First-principles data

Task: estimate the RPBE result for Au2ScAl (space group Fm-3m) (remark: not checked against measurements; the lattice has imaginary phonons at 295 K in one or more functionals).
Answer: ballistic conductance per unit area across the (001) plane 0.677 ×10¹⁵ S/m², ballistic conductance per unit area across the (110) plane 0.702 ×10¹⁵ S/m², ballistic conductance per unit area across the (111) plane 0.745 ×10¹⁵ S/m² and mean ballistic G/A, averaged over all planes 0.709 ×10¹⁵ S/m²

Q: What does r2SCAN + SOC give for C15 SrPt2 (r2SCAN structure)?
A: The ballistic conductance per unit area across the (001) plane is 0.537 ×10¹⁵ S/m², the ballistic conductance per unit area across the (110) plane is 0.548 ×10¹⁵ S/m² and the ballistic conductance per unit area across the (111) plane is 0.530 ×10¹⁵ S/m².

Task: estimate the DFT (PBEsol) result for hcp Ru (space group P63/mmc) (remark: not checked against measurements).
Answer: ballistic conductance per unit area across the (0001) plane 1.69 ×10¹⁵ S/m², ballistic conductance per unit area across the (10-10) plane 1.42 ×10¹⁵ S/m², ballistic conductance per unit area across the (11-20) plane 1.48 ×10¹⁵ S/m², ballistic conductance per unit area across the (10-11) plane 1.63 ×10¹⁵ S/m² and mean ballistic G/A, averaged over all planes 1.64 ×10¹⁵ S/m²

Task: estimate the DFT (r2SCAN) result for Sc2Pt3Si2 (space group #55) (r2SCAN structure, axes c < a < b).
Answer: ballistic conductance per unit area across the (001) plane 0.186 ×10¹⁵ S/m², ballistic conductance per unit area across the (100) plane 0.0848 ×10¹⁵ S/m², ballistic conductance per unit area across the (010) plane 0.145 ×10¹⁵ S/m², ballistic conductance per unit area across the (110) plane 0.114 ×10¹⁵ S/m², ballistic conductance per unit area across the (101) plane 0.166 ×10¹⁵ S/m² and ballistic conductance per unit area across the (011) plane 0.184 ×10¹⁵ S/m²

Task: estimate the hybrid DFT (HSE06) result for YRuGa3 (space group #221) (r2SCAN structure).
Answer: ballistic conductance per unit area across the (001) plane 0.349 ×10¹⁵ S/m², ballistic conductance per unit area across the (110) plane 0.323 ×10¹⁵ S/m² and ballistic conductance per unit area across the (111) plane 0.319 ×10¹⁵ S/m²

Task: estimate the DFT (PBEsol) result for C15 ZrMo2 (space group Fd-3m) (r2SCAN structure).
Answer: ballistic conductance per unit area across the (001) plane 0.634 ×10¹⁵ S/m², ballistic conductance per unit area across the (110) plane 0.639 ×10¹⁵ S/m² and ballistic conductance per unit area across the (111) plane 0.621 ×10¹⁵ S/m²

Task: estimate the DFT (PBEsol) result for Hf5NiSb3 (space group #193) (r2SCAN structure).
Answer: ballistic conductance per unit area across the (0001) plane 0.658 ×10¹⁵ S/m², ballistic conductance per unit area across the (10-10) plane 0.267 ×10¹⁵ S/m², ballistic conductance per unit area across the (11-20) plane 0.268 ×10¹⁵ S/m² and ballistic conductance per unit area across the (10-11) plane 0.546 ×10¹⁵ S/m²

Task: estimate the DFT (r2SCAN) result for A15 Nb3Pt (r2SCAN structure) (remark: the lattice has imaginary phonons at 295 K in one or more functionals).
Answer: ballistic conductance per unit area across the (001) plane 0.518 ×10¹⁵ S/m², ballistic conductance per unit area across the (110) plane 0.548 ×10¹⁵ S/m² and ballistic conductance per unit area across the (111) plane 0.559 ×10¹⁵ S/m²

Q: What does hybrid DFT (HSE06) give for CaAuGa (space group #62) (r2SCAN structure, axes b < a < c)?
A: The ballistic conductance per unit area across the (111) plane is 0.415 ×10¹⁵ S/m².

Task: estimate the LAK result for B2 YCu (r2SCAN structure).
Answer: ballistic conductance per unit area across the (001) plane 0.606 ×10¹⁵ S/m², ballistic conductance per unit area across the (110) plane 0.673 ×10¹⁵ S/m² and ballistic conductance per unit area across the (111) plane 0.700 ×10¹⁵ S/m²

Task: estimate the DFT (r2SCAN) result for Y3Os (space group #62) (r2SCAN structure, axes c < a < b).
Answer: ballistic conductance per unit area across the (111) plane 0.234 ×10¹⁵ S/m²

Q: What does hybrid DFT (HSE06) give for LuTe3 (space group #63) (r2SCAN structure, axes a < c < b) (remark: without dispersion, so weakly bound layers or chains may lie too far apart)?
A: The ballistic conductance per unit area across the (111) plane is 0.417 ×10¹⁵ S/m².

Task: estimate the r2SCAN + SOC result for CsCl-type LiPd (r2SCAN structure).
Answer: ballistic conductance per unit area across the (001) plane 0.698 ×10¹⁵ S/m², ballistic conductance per unit area across the (110) plane 0.728 ×10¹⁵ S/m² and ballistic conductance per unit area across the (111) plane 0.772 ×10¹⁵ S/m²

Q: What does DFT (r2SCAN) give for ZrSi2 (space group Cmcm) (r2SCAN structure, axes c < a < b)?
A: The ballistic conductance per unit area across the (111) plane is 0.340 ×10¹⁵ S/m².

Q: What does LAK give for La3Sn5 (space group #63) (r2SCAN structure, axes b < a < c)?
A: The ballistic conductance per unit area across the (111) plane is 0.273 ×10¹⁵ S/m².

Q: What does TASK give for hcp Re (space group P63/mmc) (remark: not checked against measurements; the lattice has imaginary phonons at 295 K in one or more functionals)?
A: The ballistic conductance per unit area across the (0001) plane is 1.51 ×10¹⁵ S/m², the ballistic conductance per unit area across the (10-10) plane is 1.11 ×10¹⁵ S/m², the ballistic conductance per unit area across the (11-20) plane is 1.11 ×10¹⁵ S/m², the ballistic conductance per unit area across the (10-11) plane is 1.21 ×10¹⁵ S/m² and the mean ballistic G/A, averaged over all planes is 1.24 ×10¹⁵ S/m².

Task: estimate the DFT (PBEsol) result for Lu3Cu3Ga8 (space group #71) (r2SCAN structure, axes a < b < c).
Answer: ballistic conductance per unit area across the (111) plane 0.324 ×10¹⁵ S/m²

Task: estimate the LAK result for La2Ni2In (space group #55) (r2SCAN structure, axes c < a < b).
Answer: ballistic conductance per unit area across the (111) plane 0.399 ×10¹⁵ S/m²

Q: What does DFT (PBEsol) give for SrAu2In2 (space group #62) (r2SCAN structure, axes b < a < c)?
A: The ballistic conductance per unit area across the (111) plane is 0.427 ×10¹⁵ S/m².

Q: What does hybrid DFT (HSE06) give for Ti5Al2C3 (space group R-3m) (r2SCAN structure)?
A: The ballistic conductance per unit area across the (0001) plane is 0.136 ×10¹⁵ S/m², the ballistic conductance per unit area across the (10-10) plane is 0.483 ×10¹⁵ S/m², the ballistic conductance per unit area across the (11-20) plane is 0.462 ×10¹⁵ S/m² and the ballistic conductance per unit area across the (10-11) plane is 0.482 ×10¹⁵ S/m².

Q: What does hybrid DFT (HSE06) give for SrOs2P2 (space group #139) (r2SCAN structure)?
A: The ballistic conductance per unit area across the (001) plane is 0.285 ×10¹⁵ S/m², the ballistic conductance per unit area across the (100) plane is 0.339 ×10¹⁵ S/m², the ballistic conductance per unit area across the (110) plane is 0.327 ×10¹⁵ S/m², the ballistic conductance per unit area across the (101) plane is 0.345 ×10¹⁵ S/m² and the ballistic conductance per unit area across the (111) plane is 0.329 ×10¹⁵ S/m².

Q: What does hybrid DFT (HSE06) give for LaRh2P2 (space group #129) (r2SCAN structure)?
A: The ballistic conductance per unit area across the (001) plane is 0.231 ×10¹⁵ S/m², the ballistic conductance per unit area across the (100) plane is 0.452 ×10¹⁵ S/m², the ballistic conductance per unit area across the (110) plane is 0.435 ×10¹⁵ S/m², the ballistic conductance per unit area across the (101) plane is 0.425 ×10¹⁵ S/m² and the ballistic conductance per unit area across the (111) plane is 0.420 ×10¹⁵ S/m².

Q: What does DFT (r2SCAN) give for C15 Laves phase BaPd2 (space group Fd-3m) (r2SCAN structure)?
A: The ballistic conductance per unit area across the (001) plane is 0.128 ×10¹⁵ S/m², the ballistic conductance per unit area across the (110) plane is 0.130 ×10¹⁵ S/m² and the ballistic conductance per unit area across the (111) plane is 0.135 ×10¹⁵ S/m².

Task: estimate the hybrid DFT (HSE06) result for InTe-II (r2SCAN structure) (remark: without dispersion, so weakly bound layers or chains may lie too far apart).
Answer: ballistic conductance per unit area across the (001) plane 0.556 ×10¹⁵ S/m², ballistic conductance per unit area across the (110) plane 0.625 ×10¹⁵ S/m² and ballistic conductance per unit area across the (111) plane 0.645 ×10¹⁵ S/m²

Task: estimate the r2SCAN + SOC result for HfCo6Ge6 (space group #191) (r2SCAN structure).
Answer: ballistic conductance per unit area across the (0001) plane 0.711 ×10¹⁵ S/m², ballistic conductance per unit area across the (10-10) plane 0.295 ×10¹⁵ S/m², ballistic conductance per unit area across the (11-20) plane 0.301 ×10¹⁵ S/m² and ballistic conductance per unit area across the (10-11) plane 0.438 ×10¹⁵ S/m²

Q: What does hybrid DFT (HSE06) give for D023 Pd3In (r2SCAN structure)?
A: The ballistic conductance per unit area across the (001) plane is 0.228 ×10¹⁵ S/m², the ballistic conductance per unit area across the (100) plane is 0.259 ×10¹⁵ S/m², the ballistic conductance per unit area across the (110) plane is 0.254 ×10¹⁵ S/m², the ballistic conductance per unit area across the (101) plane is 0.256 ×10¹⁵ S/m² and the ballistic conductance per unit area across the (111) plane is 0.256 ×10¹⁵ S/m².

Task: estimate the hybrid DFT (HSE06) result for AgMo6S8 (space group #148) (r2SCAN structure).
Answer: ballistic conductance per unit area across the (0001) plane 0.216 ×10¹⁵ S/m², ballistic conductance per unit area across the (10-10) plane 0.204 ×10¹⁵ S/m², ballistic conductance per unit area across the (11-20) plane 0.206 ×10¹⁵ S/m² and ballistic conductance per unit area across the (10-11) plane 0.197 ×10¹⁵ S/m²

Task: estimate the DFT (PBEsol) result for Ca3Ag8 (space group Im-3m) (r2SCAN structure).
Answer: ballistic conductance per unit area across the (001) plane 0.343 ×10¹⁵ S/m², ballistic conductance per unit area across the (110) plane 0.351 ×10¹⁵ S/m² and ballistic conductance per unit area across the (111) plane 0.353 ×10¹⁵ S/m²

Task: estimate the DFT (PBEsol) result for LiNi2Sn (space group Fm-3m) (r2SCAN structure) (remark: the lattice has imaginary phonons at 295 K in one or more functionals).
Answer: ballistic conductance per unit area across the (001) plane 1.02 ×10¹⁵ S/m², ballistic conductance per unit area across the (110) plane 1.03 ×10¹⁵ S/m² and ballistic conductance per unit area across the (111) plane 1.05 ×10¹⁵ S/m²

Q: What does DFT (r2SCAN) give for CrB4 (space group #71) (r2SCAN structure, axes a < b < c) (remark: the lattice has imaginary phonons at 295 K in one or more functionals)?
A: The ballistic conductance per unit area across the (111) plane is 0.170 ×10¹⁵ S/m².

Task: estimate the r2SCAN + SOC result for RhSn2 (space group I4/mcm) (r2SCAN structure).
Answer: ballistic conductance per unit area across the (001) plane 0.418 ×10¹⁵ S/m², ballistic conductance per unit area across the (100) plane 0.522 ×10¹⁵ S/m², ballistic conductance per unit area across the (110) plane 0.494 ×10¹⁵ S/m², ballistic conductance per unit area across the (101) plane 0.459 ×10¹⁵ S/m² and ballistic conductance per unit area across the (111) plane 0.467 ×10¹⁵ S/m²

Task: estimate the LAK result for Mo2Ni6P3 (space group #59) (r2SCAN structure, axes a < c < b).
Answer: ballistic conductance per unit area across the (001) plane 0.312 ×10¹⁵ S/m², ballistic conductance per unit area across the (100) plane 0.395 ×10¹⁵ S/m², ballistic conductance per unit area across the (010) plane 0.283 ×10¹⁵ S/m², ballistic conductance per unit area across the (110) plane 0.389 ×10¹⁵ S/m², ballistic conductance per unit area across the (101) plane 0.379 ×10¹⁵ S/m² and ballistic conductance per unit area across the (011) plane 0.312 ×10¹⁵ S/m²